Calculated properties

crystal & system & functional & remark & result \\
\hline
ZrO2:Be (Pca2₁, 3.12% cation-site substitution, 1.56% of O sites vacant for charge balance) & (001) thin film under -2% biaxial strain, one quasirandom Zr31BeO63 supercell & PBEsol & not checked against measurements & mean static permittivity (at fixed strain) 25.5; static permittivity normal to the film (at fixed strain) 29.2; mean optical permittivity 5.43; static permittivity along the long axis a (at fixed strain) 21.1; static permittivity along b (at fixed strain) 26.0; static permittivity along the polar axis c (at fixed strain) 29.2 \\
HfO2:Fe (Pca2₁, 18.8% cation-site substitution, 4.69% of O sites vacant for charge balance) & zero stress, one Hf26Fe6O61 special quasirandom structure (SQS) & HSE06 & - & mean static permittivity (at fixed strain) 23.0; static permittivity along the long axis a (at fixed strain) 19.2; static permittivity along b (at fixed strain) 23.6; static permittivity along the polar axis c (at fixed strain) 26.2 \\
Zr-substituted HfO2 (monoclinic, P21/c) with a Zr cation fraction of 50% & zero stress, one Hf16Zr16O64 special quasirandom structure (SQS) & LDA & - & mean static permittivity (at fixed strain) 18.5; lowest principal static permittivity (at fixed strain) 15.0; middle principal static permittivity (at fixed strain) 19.2; highest principal static permittivity (at fixed strain) 21.2 \\
P21/c monoclinic phase of ZrO2 with Cr dopants at 12.5% of cation sites and charge-neutralizing O vacancies at 3.12% of sites & zero stress, one Zr28Cr4O62 special quasirandom structure (SQS) & PBEsol & - & mean static permittivity (at fixed strain) 20.1; lowest principal static permittivity (at fixed strain) 16.8; middle principal static permittivity (at fixed strain) 20.7; highest principal static permittivity (at fixed strain) 22.7 \\
P21/c monoclinic phase of ZrO2 with La dopants at 6.25% of cation sites and charge-neutralizing O vacancies at 1.56% of sites & film constrained in plane to the (001) net of the polar phase, biaxially strained by +3%, own lowest-energy orientation, alloy modeled by one Zr30La2O63 SQS & PBEsol & not checked against measurements & mean static permittivity (at fixed strain) 21.9; static permittivity normal to the film (at fixed strain, with its long axis in the film's plane and its twofold axis in the film's plane) 24.2; mean optical permittivity 5.23; lowest principal static permittivity (at fixed strain) 18.8; middle principal static permittivity (at fixed strain) 22.8; highest principal static permittivity (at fixed strain) 24.2 \\
tetragonal (P42/nmc) ZrO2 with uncompensated vacancies on 1.56% of the O sites & clamped to the polar phase's (111) plane at +2% biaxial strain, in its own lowest orientation, Zr32O63 cell & PBEsol & the same calculation in r2SCAN+rVV10 missed its lab check; functionals disagree widely & mean static permittivity (at fixed strain) 76.0; static permittivity normal to the film (at fixed strain, with its fourfold axis at about 55° to the film's normal) 33.3; lowest principal static permittivity (at fixed strain) 19.0; middle principal static permittivity (at fixed strain) 44.1; highest principal static permittivity (at fixed strain) 165.1 \\
monoclinic HfO2 of space group P21/c with a cation-site Zr fraction of 50%, dopants filling adjacent cation planes in sequence normal to the polar phase's b axis & Hf16Zr16O64 supercell, zero stress & PBEsol & - & mean static permittivity (at fixed strain) 19.4; lowest principal static permittivity (at fixed strain) 15.9; middle principal static permittivity (at fixed strain) 20.1; highest principal static permittivity (at fixed strain) 22.2 \\
rutile polymorph of TiO2 & (001) film strained 25% of the way to the lattice of MoO2, space group I212121, the ideal rutile cell's axes a ≤ b, single domain at 0 K and fixed strain & LDA & the same calculation in r2SCAN+rVV10 missed its lab check; its symmetry isn't settled; undoped rutile TiO2 comes out much too soft & mean static permittivity 337; static permittivity normal to the film 500; static permittivity along a 255; static permittivity along b 255; static permittivity along c 500 \\
rutile-structured TiO2 with Ti-site co-substitution of 1 La and 1 Sb per 8-f.u. supercell & most stable configuration found, fully relaxed cell, C2 symmetry, parent rutile axes a ≤ b, monodomain response at 0 K and fixed strain & PBEsol & the same calculation in r2SCAN+rVV10 missed its lab check; the rutile cell is partly reconstructed; functionals give different forms of the rutile cell; the cell is polar, so this may be a frozen ferroelectric's response; undoped rutile TiO2 comes out much too soft & mean static permittivity 36.7; static permittivity along a 29.7; static permittivity along b 29.7; static permittivity along c 50.8 \\
P21/c monoclinic phase of Hf0.5Zr0.5O2 with Pb dopants at 9.38% of cation sites and charge-neutralizing O vacancies at 4.69% of sites & zero stress, one Zr15Hf14Pb3O61 special quasirandom structure (SQS) & r2SCAN+rVV10 & - & mean static permittivity (at fixed strain) 23.3; lowest principal static permittivity (at fixed strain) 19.9; middle principal static permittivity (at fixed strain) 24.0; highest principal static permittivity (at fixed strain) 26.2 \\
Ruddlesden-Popper Sr3Zr2O7 & (001) film at 0% biaxial strain, space group Cmc21, the ideal Ruddlesden-Popper cell's axes a ≤ b, single domain at 0 K and fixed strain & r2SCAN+rVV10 with PBEsol's Born charges and ε∞ & not checked against measurements & mean static permittivity 26.7; static permittivity normal to the film 18.2; static permittivity along a 30.9; static permittivity along b 30.9; static permittivity along c 18.2 \\
t-phase Hf0.5Zr0.5O2 (P42/nmc) with 3.12% Ca (cation-site basis) and 1.56% compensating O vacancies (O-site basis) & film constrained in plane to the (111) net of the polar phase, biaxially strained by +2%, own lowest-energy orientation, alloy modeled by one Zr16Hf15CaO63 SQS & PBEsol & the same calculation in r2SCAN+rVV10 missed its lab check; the tetragonal cell is distorted, and is tetragonal only on average; linear only in small fields & mean static permittivity (at fixed strain) 39.8; static permittivity normal to the film (at fixed strain, with its fourfold axis at about 55° to the film's normal) 31.4; lowest principal static permittivity (at fixed strain) 20.9; middle principal static permittivity (at fixed strain) 39.6; highest principal static permittivity (at fixed strain) 58.8 \\
P21/c monoclinic phase of HfO2 with Cd dopants at 6.25% of cation sites and charge-neutralizing O vacancies at 3.12% of sites & zero stress, one Hf30Cd2O62 special quasirandom structure (SQS) & LDA & - & mean static permittivity (at fixed strain) 17.1; lowest principal static permittivity (at fixed strain) 14.6; middle principal static permittivity (at fixed strain) 17.8; highest principal static permittivity (at fixed strain) 18.8 \\
Ta-doped anatase TiO2 (4 Ta on Ti sites and 1 Ti vacancy per 12 formula units) & most stable ordering identified (P1), optimized at zero stress, undistorted anatase axes labeled so that a ≤ b, single-domain state at 0 K and fixed strain & r2SCAN+rVV10 with PBEsol's Born charges and ε∞ & this method missed its lab check & mean static permittivity 42.5; static permittivity along a 53.0; static permittivity along b 53.2; static permittivity along c 21.4 \\
Te-substituted HfO2 (monoclinic, P21/c) with a Te cation fraction of 12.5% & zero stress, one Hf28Te4O64 special quasirandom structure (SQS) & r2SCAN+rVV10 & - & mean static permittivity (at fixed strain) 21.0; lowest principal static permittivity (at fixed strain) 17.8; middle principal static permittivity (at fixed strain) 21.4; highest principal static permittivity (at fixed strain) 23.8 \\
t-phase Hf0.5Zr0.5O2 (P42/nmc) with 12.5% Al (cation-site basis) and 3.12% compensating O vacancies (O-site basis) & film constrained in plane to the (111) net of the polar phase, biaxially strained by 0%, own lowest-energy orientation, alloy modeled by one Hf14Zr14Al4O62 SQS & PBEsol & the same calculation in r2SCAN+rVV10 missed its lab check; the tetragonal cell is distorted, and is tetragonal only on average & mean static permittivity (at fixed strain) 27.0; static permittivity normal to the film (at fixed strain, with its fourfold axis at about 55° to the film's normal) 24.0; lowest principal static permittivity (at fixed strain) 21.8; middle principal static permittivity (at fixed strain) 27.6; highest principal static permittivity (at fixed strain) 31.5 \\
P21/c monoclinic phase of ZrO2 with Ca dopants at 3.12% of cation sites and charge-neutralizing O vacancies at 1.56% of sites & film constrained in plane to the (001) net of the polar phase, biaxially strained by -3%, own lowest-energy orientation, alloy modeled by one Zr31CaO63 SQS & PBEsol & not checked against measurements & mean static permittivity (at fixed strain) 19.1; static permittivity normal to the film (at fixed strain, with its long axis along the film's normal and its twofold axis in the film's plane) 16.4; mean optical permittivity 5.28; lowest principal static permittivity (at fixed strain) 16.2; middle principal static permittivity (at fixed strain) 20.0; highest principal static permittivity (at fixed strain) 21.1 \\
t-phase HfO2 (P42/nmc) with 6.25% Gd (cation-site basis) and 1.56% compensating O vacancies (O-site basis) & film constrained in plane to the (111) net of the polar phase, biaxially strained by +2%, own lowest-energy orientation, alloy modeled by one Hf30Gd2O63 SQS & r2SCAN+rVV10 & this method missed its lab check; the tetragonal cell is distorted, and is tetragonal only on average & mean static permittivity (at fixed strain) 27.1; static permittivity normal to the film (at fixed strain, with its fourfold axis at about 55° to the film's normal) 24.0; lowest principal static permittivity (at fixed strain) 19.4; middle principal static permittivity (at fixed strain) 27.8; highest principal static permittivity (at fixed strain) 34.0 \\
Sr-site-substituted SrTiO3 in the perovskite structure (4 Ca per 8 f.u.) & one quasi-random cell, (110) film at -2% biaxial strain, space group Pm, pseudocubic axes a ≤ b, single domain at 0 K and fixed strain & r2SCAN+rVV10 with PBEsol's Born charges and ε∞ & this method missed its lab check; the perovskite cell's tilts and polarity may come from its cation order; for one orientation of the dopants; the cell is polar, so this may be a frozen ferroelectric's response; omits the quantum motion that keeps real SrTiO3 non-polar & mean static permittivity 90.9; static permittivity normal to the film 99.1; static permittivity along a 143; static permittivity along b 51.8; static permittivity along c 78.1 \\
anatase TiO2 with 1 Ti replaced by Si in a supercell of 8 formula units & (001)-oriented film under -2% biaxial strain, space group P-42m, axes of the ideal anatase cell with a ≤ b, single domain, 0 K, constant strain & PBEsol & the same calculation in r2SCAN+rVV10 missed its lab check & mean static permittivity 30.5; static permittivity normal to the film 25.8; static permittivity along a 32.9; static permittivity along b 32.9; static permittivity along c 25.8 \\
tetragonal P42/nmc ZrO2 with Si substituting 6.25% of the cations & zero stress, one Zr30Si2O64 special quasirandom structure (SQS) & HSE06 & the same calculation in r2SCAN+rVV10 missed its lab check; the tetragonal cell is distorted, and is tetragonal only on average & mean static permittivity (at fixed strain) 49.6; lowest principal static permittivity (at fixed strain) 20.2; middle principal static permittivity (at fixed strain) 47.1; highest principal static permittivity (at fixed strain) 81.4 \\
ZrO2 (Pca2₁) & (111)-oriented film, -2% biaxial strain & LDA & not checked against measurements & mean static permittivity (at fixed strain) 23.5; static permittivity normal to the film (at fixed strain) 24.5; mean optical permittivity 5.51; static permittivity along the long axis a (at fixed strain) 20.2; static permittivity along b (at fixed strain) 25.0; static permittivity along the polar axis c (at fixed strain) 25.1 \\
P21/c monoclinic phase of ZrO2 with Sb dopants at 12.5% of cation sites and charge-neutralizing O vacancies at 3.12% of sites & zero stress, one Zr28Sb4O62 special quasirandom structure (SQS) & LDA & - & mean static permittivity (at fixed strain) 21.8; lowest principal static permittivity (at fixed strain) 18.2; middle principal static permittivity (at fixed strain) 22.3; highest principal static permittivity (at fixed strain) 25.0 \\
P21/c monoclinic phase of Hf0.5Zr0.5O2 with Sm dopants at 6.25% of cation sites and charge-neutralizing O vacancies at 1.56% of sites & zero stress, one Hf15Zr15Sm2O63 special quasirandom structure (SQS) & HSE06 & - & mean static permittivity (at fixed strain) 18.1; lowest principal static permittivity (at fixed strain) 15.7; middle principal static permittivity (at fixed strain) 18.6; highest principal static permittivity (at fixed strain) 20.1 \\